With r²SCAN+DMFT at 600 K with no U on the anions and a fixed double counting, we obtain for 9R-barium ruthenium trioxide (R-3m, No. 166) (double counting: fixed, bands: r2scan, kelvin: 600) a resistivity change with the assumed scattering rate scaled by 0.1 of 76 %.